Calculated properties

- Fe2PtNi9 in P4/mmm, no. 123, +4.5% (100) biaxial strain: EAM (force field) energy relative to the unstrained cell 16.59 meV/atom, mean in-plane stress, positive in tension 4.062 GPa
- Fe3Co7 in Amm2, no. 38, +2% (001) biaxial strain: SevenNet-0 (machine-learned potential) energy relative to the unstrained cell 5.046 meV/atom, mean in-plane stress, positive in tension 3.609 GPa
- SiO2 in Ima2, +1.5% biaxial strain in the (001) plane: DFT-PBEsol energy relative to the unstrained cell 2.665 meV/atom, mean in-plane stress, positive in tension 1.788 GPa
- In2PAs in P-4m2, no. 115, +1% (110) biaxial strain: PET-OMAD-S (machine-learned potential) energy relative to the unstrained cell 1.198 meV/atom, mean in-plane stress, positive in tension 0.729 GPa
- CuSnO2, sheet, under an in-plane biaxial strain of +0.8%: PET-OMAD-S (machine-learned potential) energy relative to the unstrained cell 1.483 meV/atom, mean in-plane stress, positive in tension 0.815 N/m
- Ir2Pd in I4/mmm, no. 139, uniaxially strained by -1.5% along [001]: PET-MAD-S 1.6 (machine-learned potential) energy relative to the unstrained cell 2.897 meV/atom, uniaxial stress, positive in tension -4.169 GPa
- Ca2H2ClBr in P4mm, no. 99, -2% (001) biaxial strain: optB88-vdW energy relative to the unstrained cell 2.979 meV/atom, mean in-plane stress, positive in tension -1.332 GPa
- In4GaP2As3 in R3m, no. 160, (11-20) plane strained biaxially by +1%, remaining dimensions unchanged: GFN1-xTB (tight binding) energy relative to the unstrained cell 2.199 meV/atom, mean in-plane stress, positive in tension 1.311 GPa
- ScInY2O6 in R3, -2% biaxial strain in the (10-10) plane: PET-OMat-S (machine-learned potential) energy relative to the unstrained cell 7.032 meV/atom, mean in-plane stress, positive in tension -4.180 GPa
- SiC7 in P-43m, +1% biaxial strain in the (001) plane: DFT-PBE energy relative to the unstrained cell 3.282 meV/atom, mean in-plane stress, positive in tension 7.682 GPa
- 1T-hafnium disulfide in P-3m1, no. 164, shear strain of +2.25% between the [1-100] and [11-20] directions: PBE+D3(BJ) energy relative to the unstrained cell 2.042 meV/atom, shear stress 1.349 GPa
- YPtBi in F-43m, -4.5% biaxial strain in the (111) plane: DFT (LDA) energy relative to the unstrained cell 62.31 meV/atom, mean in-plane stress, positive in tension -9.621 GPa
- Ba2ZnSb2 in Ibam, no. 72, +1% (001) biaxial strain: DFT-PBE energy relative to the unstrained cell 1.769 meV/atom, mean in-plane stress, positive in tension 0.768 GPa
- CoNi3Al4 in R-3m, +3% biaxial strain in the (0001) plane, other dimensions held: CHGNet 0.3.0 (machine-learned potential) energy relative to the unstrained cell 23.91 meV/atom, mean in-plane stress, positive in tension 10.04 GPa
- Zr2Rh2BiSb in R3m, no. 160, uniaxially strained by +0.5% along [0001]: DFT-PBE energy relative to the unstrained cell 0.232 meV/atom, uniaxial stress, positive in tension 0.734 GPa
- CaSrTi2O6 in Amm2, no. 38, (001) plane strained biaxially by -3%, remaining dimensions unchanged: PET-OMat-S (machine-learned potential) energy relative to the unstrained cell 27.82 meV/atom, mean in-plane stress, positive in tension -13.15 GPa
- Mo2Ti2Si3Ge in Pm, no. 6, -1% (001) biaxial strain: PET-OMAD-S (machine-learned potential) energy relative to the unstrained cell 0.890 meV/atom, mean in-plane stress, positive in tension -0.988 GPa
- BaCaTi2O6 in I-42m, +3.6% biaxial strain in the (100) plane, other dimensions held: PET-MAD-S 1.6 (machine-learned potential) energy relative to the unstrained cell 37.93 meV/atom, mean in-plane stress, positive in tension 12.90 GPa
- TaVSi4 in P2, no. 3, +3% (001) biaxial strain: DFT (LDA) (remark: doubtful) energy relative to the unstrained cell 33.28 meV/atom
- Ti4CN3 in Pmmm, no. 47, +1.5% (001) biaxial strain: GFN1-xTB (tight binding) energy relative to the unstrained cell 6.005 meV/atom, mean in-plane stress, positive in tension 6.147 GPa
- HfVN2 in Pmmm, no. 47, -2.25% (001) biaxial strain: SevenNet-0 (machine-learned potential) energy relative to the unstrained cell 19.73 meV/atom, mean in-plane stress, positive in tension -14.38 GPa
- Cd3ZnSe4 in Pm, no. 6, uniaxially strained by +2.4% along [100]: Stillinger-Weber (force field) energy relative to the unstrained cell 4.250 meV/atom, uniaxial stress, positive in tension 2.154 GPa
- BiSbSe3, sheet, under an in-plane biaxial strain of +4%: MACE-MPA-0 (machine-learned potential) energy relative to the unstrained cell 19.38 meV/atom, mean in-plane stress, positive in tension 2.434 N/m
- rock-salt erbium antimonide, (111) plane strained biaxially by +2%, remaining dimensions unchanged: SevenNet-l3i5 (machine-learned potential) energy relative to the unstrained cell 9.535 meV/atom, mean in-plane stress, positive in tension 2.520 GPa
- Hf3S4Se2 in P-3m1, no. 164, +1.5% (0001) biaxial strain: SevenNet-0+D3(BJ) (machine-learned potential) energy relative to the unstrained cell 4.527 meV/atom, mean in-plane stress, positive in tension 2.148 GPa
- Li2F in P-3m1, no. 164, uniaxial [11-20] strain of +1.6%, laterally clamped: PET-OMAD-S (machine-learned potential) energy relative to the unstrained cell 0.789 meV/atom, uniaxial stress, positive in tension 1.320 GPa
- In3AlPAs3 in R3m, no. 160, (0001) plane strained biaxially by +1.5%, remaining dimensions unchanged: PET-OMat-S+D3(BJ) (machine-learned potential) energy relative to the unstrained cell 5.013 meV/atom, mean in-plane stress, positive in tension 1.996 GPa
- BaSrTiSnO6 in Pmmm, no. 47, +2.4% (100) biaxial strain: rigid-ion Morse (force field) energy relative to the unstrained cell 12.17 meV/atom, mean in-plane stress, positive in tension 5.941 GPa
- TiO2 (titanium dioxide) in P3_221, no. 154, (0001) plane strained biaxially by +1.6%, remaining dimensions unchanged: rev-vdW-DF2 energy relative to the unstrained cell 16.54 meV/atom, mean in-plane stress, positive in tension 2.397 GPa
- GeSiO4 in Cmmm, -3% biaxial strain in the (001) plane: WC energy relative to the unstrained cell 25.30 meV/atom, mean in-plane stress, positive in tension -16.11 GPa
- Ru2Cl3Br3 in Pm, no. 6, (001) plane strained biaxially by +1%, remaining dimensions unchanged: PBE+D3(BJ) energy relative to the unstrained cell 1.144 meV/atom, mean in-plane stress, positive in tension 0.595 GPa
- cubic perovskite lanthanum titanium trioxide, +2.4% (001) biaxial strain: DFT-r2SCAN (remark: doubtful) energy relative to the unstrained cell 13.43 meV/atom